DFT results

Task: estimate the HSE06-D3(BJ)//r2SCAN+rVV10 result for the reaction O-H* + O-Ga(NMe2)2* → (O)2Ga(NMe2)* + HNMe2 (later ligand exchange; following O-H* + Ga(NMe2)3 → O-Ga(NMe2)2* + HNMe2; the grafted Ga is bonded to one O and one OH of the surface) on amorphous SiO₂ surface with 4.1 OH groups per square nanometer (lateral cell size 1.45 nm²) (remark: one patch of a glass that a learned potential made; the starting surface has a lower form).
Answer: E_LUMO of the reacted slab vs. vacuum (any gas-phase product removed) -1.97 eV

Task: estimate the TASK result for V_O–Cl complex near the a-Al₂O₃/a-SiO₂ interface (0.6 Å from interface 1 on the amorphous Al₂O₃ side) (remark: one site in one model; a metastable level in HSE06; includes a wider rearrangement of the stack; its depth differs with its charge; the same calculation in HSE06 missed its lab check).
Answer: thermodynamic charge-state transition energy (+1/0) measured from the valence band top of amorphous Al₂O₃ 3.95 eV and thermodynamic charge-state transition energy (0/-1) measured from the valence band top of amorphous Al₂O₃ 2.84 eV